InGaZnO4 (amorphous, low density, 4.75 g/cm³), O atom (of a hydroxyl; neighbours Ga at 1.85 Å (which has 4 O), In at 2.40 Å (5 O), In at 2.46 Å (5 O); H at 1.009 Å; 1.01 Å from the defect) at interstitial H (charge -1; as a hydroxyl; nearest metals Ga at 2.4 Å, Zn at 2.5 Å, In at 2.5 Å, Zn at 3.0 Å and In at 3.0 Å) by HSE06 on r2SCAN geometries (remark: such values missed their lab check; a learned potential made the glass; it may ionize in a larger cell; metals trap two of the electrons, and in HSE06 such forms are almost never as stable as charge +1) -> C_Q(¹⁷O) 5.53 MHz, η (EFG) 0.67